First-principles data

Calculations on the (001) surface of AgInGa4Te8 (C2) (ending in half a plane of Te over Ga, Te and Te, from the bulk band edges) with hybrid DFT (HSE06) yield an electron affinity (EA) of 4.14 eV.
Calculations on a dilute Rh solute in Hf2AlSi2 (Immm) with DFT (r2SCAN) (remark: it replaces Al) yield an enthalpy of solution at saturation of 0.33 eV and a solute-induced volume change of -1.7 Å³ per solute atom.
With hybrid DFT (HSE06), we obtain for H at an interstitial site (H_i) in Cu2P7 (No. 12) a transition level (1+/1-) above Ev of 0.74 eV and a transition level (1+/1-) below Ec of 0.55 eV.
Calculations on a SnCu2BaSe4(011) slab (No. 40) (outermost layer Se, subsurface Ba2Se2, from the bulk band edges) with hybrid DFT (HSE06) yield an IP of 4.79 eV.
Calculations on interstitial Ti (Ti_i) in ordered Hf0.5Ti0.5O2 (No. 2) with r²SCAN with HSE06 band edges (remark: further charges may be stable) yield an E_ZPL (hole capture, initial charge +3) of 3.00 eV, a dFC (hole capture, initial charge state +3) of 0.94 eV, an avg. phonon energy (h⁺ capture at q = +3) of 70 meV, a S (Huang–Rhys, lower bound) for h⁺ capture at q = +3 of 13.5, a classical energy barrier for hole capture by multiphonon emission at charge +3 of 1.13 eV and a PL band maximum ħω_max for radiative capture of a VBM hole in charge state +3 of 2.06 eV.
Calculations on Sc at the Hf position neighboring Ta at the Hf position (Sc_Hf–Ta_Hf) in ordered Hf0.5Zr0.5O2 (No. 7) (ordered arrangement of the alloy atoms) with PBE0 (remark: some electrons of Sc_Hf–Ta_Hf(-4) may be the host's own; some electrons of Sc_Hf–Ta_Hf(-5) may be the host's own) yield a transition level (4-/5-) above Ev of 5.97 eV.
With r²SCAN+rVV10, we obtain for an ordered Ba0.25Sr0.25Ca0.5Se(31-1) slab (No. 10) (outermost layer BaSrCa2Se4, subsurface BaSrCa2Se4) an occupied surface-state energy relative to the VBM of 0.53 eV and an average surface stress (fxx + fyy)/2 (positive in tension) of 0.6 N/m.
Calculations on Ta2VSe6 (C2/m) with r²SCAN+rVV10 yield an IE (monolayer) of 5.32 eV, a 1L electron affinity of 5.21 eV, an out-of-plane distance between a layer's outermost nuclei of 3.32 Å, a stacking period per layer in the parent crystal of 6.36 Å and a shortest interatomic distance between layers of 3.75 Å.